[r²SCAN] RbBaGdH6 (P-62c): mass density = 4.62 g/cm3, E_compound − E_competing phases = 24 meV atom⁻¹, energy of cohesion = 2.86 eV atom⁻¹
[r²SCAN] RbCoS2 (I-4m2): mass density = 3.75 g/cm3, energy of cohesion = 3.60 eV atom⁻¹, DOS at E_F = 0.61 per eV per atom
[r2SCAN+rVV10] KBeBi (P63/mmc): mass density = 4.91 g/cm3, E_compound − E_competing phases = 136 meV atom⁻¹, energy of cohesion = 2.63 eV atom⁻¹
[r²SCAN] NaCoGeO4 (Imma): mass density = 5.02 g/cm3, energy of cohesion = 4.66 eV atom⁻¹
[r²SCAN] W2MnB2 (Immm): mass density = 14.03 g/cm3, E_compound − E_competing phases = 51 meV atom⁻¹, energy of cohesion = 6.69 eV atom⁻¹, DOS at E_F = 0.46 per eV per atom
[r2SCAN+rVV10] Ba3Cu2Cd2Sb4 (P-3m1): mass density = 6.26 g/cm3, E_compound − E_competing phases = 31 meV atom⁻¹, energy of cohesion = 3.37 eV atom⁻¹
[r²SCAN] K5NiOTe2 (P21): mass density = 2.84 g/cm3, energy of cohesion = 2.95 eV atom⁻¹
[GGA-PBE] alpha-CaF2: mass density = 3.10 g/cm3, E_compound − E_competing phases = -1278 meV atom⁻¹, energy of cohesion = 5.33 eV atom⁻¹ [measured: density 3.18 g/cm³ (natural), cohesive energy 1548 kJ/mol]
[r2SCAN+rVV10] Rb2PtC2 (P-3m1): mass density = 5.05 g/cm3, E_compound − E_competing phases = -34 meV atom⁻¹, energy of cohesion = 4.77 eV atom⁻¹
[r2SCAN+rVV10] YFeI (P4/nmm): mass density = 5.76 g/cm3, E_compound − E_competing phases = 285 meV atom⁻¹, energy of cohesion = 4.06 eV atom⁻¹, DOS at E_F = 0.35 per eV per atom
[r²SCAN] Y2Co3Ru3B4 (P2/m): mass density = 8.08 g/cm3, E_compound − E_competing phases = 36 meV atom⁻¹, energy of cohesion = 5.97 eV atom⁻¹, DOS at E_F = 0.45 per eV per atom
[r²SCAN] YNi12B6 (R-3m): mass density = 7.61 g/cm3, E_compound − E_competing phases = -34 meV atom⁻¹, energy of cohesion = 5.51 eV atom⁻¹, DOS at E_F = 0.47 per eV per atom